DFT results

surface-hydroxylated m-HfO2(001) (7.6 OH_br/nm²), C atom (bonded to 2 C and N) of intact adsorbed aniline, adsorption density 0.95 nm⁻²
functional: r2SCAN ΔSCF on r2SCAN+rVV10 geometries
remark: its lab check passed, but had no case like this
core-level C 1s binding energy (from the vacuum level of the adsorbate-free surface, calibrated to one measured line): 291.11 eV

bare β-Si3N4(10-10), C atom (in C2H3O2; bonded to 3 H and C) of reacted acetic acid (split into C2H3O2 (on Si) and H (on N)), coverage 0.76 per nm²
functional: HSE06 ΔSCF on r2SCAN+rVV10 geometries
remark: its lab check passed, but had no case like this; other products may be lower; less sure, as electrons probably drifted into a level that the hole pulls down
core-level C 1s binding energy (from the vacuum level of the adsorbate-free surface, calibrated to one measured line): 292.73 eV